1. hexagonal rhenium (Re) (No. 194), vanadium diffusing by the vacancy mechanism, substitutional on the Re site, paired with V_Re: DFT (r2SCAN) net Bader charge of the V atom in the transition state 1.03 e, magnetic moment of V at the transition state 0 μ_B, transition-state relaxation volume -4.4 Å³, shortest V–Re separation in the transition-state geometry 2.50 Å
2. one V atom on suspended single-layer 1H-WSe2 with a vacancy cluster of one W plus three nearest-neighbour Se atoms, cut from the top face, relaxed adsorption configuration, approached from below: r2SCAN+rVV10 q_Bader(V) 1.11 e, m_Hirshfeld(V) 0.93 μ_B, N↑ − N↓ 1 μ_B, shortest V–Se interatomic distance 2.39 Å, shortest V–W interatomic distance 2.92 Å
3. vanadium interstitial in amorphous Ru46W28N26, initial guess: largest voids, structure relaxed, mean across sites: DFT (r2SCAN) (remark: a learned potential made the glass) QB(V), relaxed site 1.38 e, QTAIM atomic volume of V at the equilibrium position 8.9 Å³, magnetic moment of V at rest (not at a saddle point) 0.2 μ_B, equilibrium distance between V and the closest atom 1.95 Å
4. (0001)-oriented β-Si3N4 with surface concentrations of 6.0 × 10¹⁴ NH2/cm² and 6.0 × 10¹⁴ NH/cm², V atom (in Cl2OV; bonded to O and 2 Cl, and to N of the surface) of the adsorbed product of the step N-H* + VOCl3 → N-VOCl2* + HCl, adsorbed at an areal density of 0.67/nm²: r2SCAN on r2SCAN+rVV10 geometries (remark: the product may have lower forms) net Bader charge of the vanadium atom in the ground state 1.99 e
5. hexagonal tantalum(III) nitride (TaN) (No. 187), vanadium interstitial: DFT (r2SCAN) V Bader charge 0.36 e, atomic magnetic moment of vanadium 0 μ_B, relaxation volume 18.6 Å³, d_min(V-N) 1.70 Å
6. vanadium interstitial in amorphous Ni55W45, initial guess: largest voids, structure relaxed, mean across sites: DFT (r2SCAN) (remark: a learned potential made the glass) net atomic charge of V from Bader analysis, saddle point of the easiest hop 0.85 e, Bader atomic volume of V at the saddle point of the lowest-barrier jump 9.9 Å³, V magnetic moment at the saddle point of the easiest hop 0 μ_B, first-neighbor distance of V at the saddle of the hop with the lowest activation energy 2.28 Å
7. cubic nickel monoaluminide (NiAl) (No. 221), vanadium diffusing by the vacancy mechanism, substitutional on the Al site, paired with V_Al: DFT (r2SCAN) net Bader charge of the V atom in the transition state 1.13 e, magnetic moment of V at the transition state 1.47 μ_B, transition-state relaxation volume -0.8 Å³, shortest V–Ni separation in the transition-state geometry 2.32 Å
8. hexagonal tantalum disilicide (TaSi2) (No. 180), interstitial vanadium diffusion: DFT (r2SCAN) Bader charge on V in the most stable configuration 0.10 e, μ(V) in the lowest-energy state 0 μ_B, ΔV_rel (ground state) 19.9 Å³, minimum V-Si distance in the ground state 2.17 Å, minimum V-Ta distance in the ground state 2.59 Å